Calculations on a slab cut parallel to the (100) plane of Al3PdSr (ca. 13 Å thick, outermost aluminum exchanged for gallium) with DFT-r2SCAN (remark: doubtful) yield a D(E) averaged from about 0.2 eV below to about 0.2 eV above EF of 0.440 states/eV per atom.

Calculations on a slab cut parallel to the (001) plane of Bi4Sc5Se (thickness ≈ 15 Å, indices referred to the ordered cell, In substituted for the outermost Bi) with optPBE-vdW yield a D(E) averaged from about 0.2 eV below to about 0.2 eV above EF of 0.589 states/eV per atom.

Calculations on AlLa2Si(010) surface in No. 26 (film thickness 12.1 Å) with DFT-r2SCAN yield a D(E) averaged from about 0.2 eV below to about 0.2 eV above EF of 1.014 states/eV per atom.

With r²SCAN+SOC, we obtain for MoW2Nb in No. 216 a D(E) averaged from about 0.2 eV below to about 0.2 eV above EF of 0.430 states/eV per atom and a mean carrier speed at the Fermi energy of 7.448 10⁵ m/s.

With DFT (LDA), we obtain for Cu3YMg3(0001) surface in No. 176 (film thickness 10.9 Å) a D(E) averaged from about 0.2 eV below to about 0.2 eV above EF of 0.535 states/eV per atom.

Calculations on Mo2C(11-20) surface in No. 166 (film thickness 5.9 Å) with DFT (LDA) yield a D(E) averaged from about 0.2 eV below to about 0.2 eV above EF of 0.885 states/eV per atom.

Calculations on a slab cut parallel to the (100) plane of Al2Au2Zr (around 8 Å in thickness) with rMS-RPBEl yield a D(E) averaged from about 0.2 eV below to about 0.2 eV above EF of 0.536 states/eV per atom.

With DFT-r2SCAN, we obtain for Ni8PtCo2(001) surface in No. 12 (film thickness 10.7 Å) a D(E) averaged from about 0.2 eV below to about 0.2 eV above EF of 1.014 states/eV per atom, a spin polarization P close to the Fermi level of -69.04 % and a maximum local spin moment of 2.132 μB.

Calculations on η-Sn4Au in No. 68 with DFT (LDA) yield a D(E) averaged from about 0.2 eV below to about 0.2 eV above EF of 0.452 states/eV per atom.

Calculations on In3Ni7(010) surface in No. 12 (film thickness 5.7 Å) with DFT-r2SCAN yield a D(E) averaged from about 0.2 eV below to about 0.2 eV above EF of 1.071 states/eV per atom.

Calculations on Ga4CuNi2Y(11-20) surface in No. 166 (film thickness 8.1 Å) with DFT-PBEsol (remark: doubtful) yield a D(E) averaged from about 0.2 eV below to about 0.2 eV above EF of 0.456 states/eV per atom.

Calculations on Nb2HfP(010) surface in No. 63 (film thickness 4.9 Å) with DFT-PBEsol (remark: doubtful) yield a D(E) averaged from about 0.2 eV below to about 0.2 eV above EF of 1.060 states/eV per atom.

With HSEsol, we obtain for Hf3Co2Ge4(010) surface in No. 12 (film thickness 7.9 Å) a D(E) averaged from about 0.2 eV below to about 0.2 eV above EF of 0.288 states/eV per atom, a spin polarization P close to the Fermi level of -3.58 % and a maximum local spin moment of 1.754 μB.

Calculations on AlAuLa(100) surface in No. 44 (film thickness 9.2 Å) with DFT-HSE06 yield a D(E) averaged from about 0.2 eV below to about 0.2 eV above EF of 0.691 states/eV per atom.

Calculations on Al3Rh2Ir in No. 123 with DFT-PBEsol yield a D(E) averaged from about 0.2 eV below to about 0.2 eV above EF of 0.282 states/eV per atom, a Hill-averaged shear modulus GH of 113.3 GPa, a Young's modulus (Voigt–Reuss–Hill average) of 290.8 GPa, an elastic stiffness coefficient c11 of 354.1 GPa, an elastic stiffness coefficient c12 of 157.5 GPa and an elastic stiffness coefficient c13 of 161.4 GPa.

Calculations on PdCo(11-20) surface in No. 187 (film thickness 5.3 Å) with HSE12s (remark: doubtful: the cells may be in different spin or electronic states, so their differences needn't come from the stated change) yield a D(E) averaged from about 0.2 eV below to about 0.2 eV above EF of 0.163 states/eV per atom and a spin polarization P close to the Fermi level of -12.72 %.

Calculations on Zn2RuSi in No. 194 with DFT-PBEsol (remark: doubtful) yield a D(E) averaged from about 0.2 eV below to about 0.2 eV above EF of 0.404 states/eV per atom.

With DFT (LDA), we obtain for SnTi4C2Se(11-20) surface in No. 187 (film thickness 8.0 Å) a D(E) averaged from about 0.2 eV below to about 0.2 eV above EF of 0.528 states/eV per atom.

With DFT-HSE06, we obtain for the (110) surface of Zr2AuZn in P4/mmm (6.6 Å film) a D(E) averaged from about 0.2 eV below to about 0.2 eV above EF of 0.774 states/eV per atom.

Calculations on the (101) surface of FeIr3Ga2 in P4/mmm (5.7 Å film) with DFT-r2SCAN yield a D(E) averaged from about 0.2 eV below to about 0.2 eV above EF of 0.460 states/eV per atom, a spin polarization P close to the Fermi level of 0.29 % and a maximum local spin moment of 3.350 μB.

With DFT-HSE06, we obtain for IrLaGe(001) surface in No. 198 (film thickness 6.5 Å) a D(E) averaged from about 0.2 eV below to about 0.2 eV above EF of 0.549 states/eV per atom.

With r²SCAN+SOC, we obtain for NaPoSe2 in No. 141 a D(E) averaged from about 0.2 eV below to about 0.2 eV above EF of 0.240 states/eV per atom.

With DFT-PBEsol, we obtain for NiRh4 in No. 139 a D(E) averaged from about 0.2 eV below to about 0.2 eV above EF of 1.491 states/eV per atom.

With HSE12, we obtain for Al3In2RhY3 in No. 189 (remark: doubtful) a D(E) averaged from about 0.2 eV below to about 0.2 eV above EF of 0.285 states/eV per atom.

With DFT-HSE06, we obtain for the (010) surface of HfNbTi2C4 in Cm (7.8 Å film) a D(E) averaged from about 0.2 eV below to about 0.2 eV above EF of 0.189 states/eV per atom.

Calculations on In2Mg2Ca2Ba in No. 166 with AM05 yield a D(E) averaged from about 0.2 eV below to about 0.2 eV above EF of 0.492 states/eV per atom.

Calculations on LaZn3Si in I4mm with vdW-DF2 yield a D(E) averaged from about 0.2 eV below to about 0.2 eV above EF of 0.279 states/eV per atom.

Calculations on the (0001) surface of Sr3RhN3 in P63/m (7.9 Å film) with DFT-PBEsol yield a D(E) averaged from about 0.2 eV below to about 0.2 eV above EF of 0.785 states/eV per atom.

Calculations on a slab cut parallel to the (0001) plane of Sn3Ba (ca. 8 Å thick, outermost tin exchanged for lead) with DFT-PBEsol (remark: doubtful) yield a D(E) averaged from about 0.2 eV below to about 0.2 eV above EF of 0.671 states/eV per atom.

With rVV10+SOC, we obtain for a 2D sheet of NpSe3 in No. 11 (number of layers: 2) a D(E) averaged from about 0.2 eV below to about 0.2 eV above EF of 0.694 states/eV per atom, a maximum local spin moment of 2.981 μB and a magnitude of the largest atomic orbital magnetic moment of 2.866 μB.

With r²SCAN+rVV10, we obtain for the (11-20) surface of RuRhCoAl3 in P3m1 (8.3 Å film) a D(E) averaged from about 0.2 eV below to about 0.2 eV above EF of 0.543 states/eV per atom.

With DFT-HSE06, we obtain for MoP2(100) surface in No. 36 (film thickness 7.8 Å) a D(E) averaged from about 0.2 eV below to about 0.2 eV above EF of 0.455 states/eV per atom.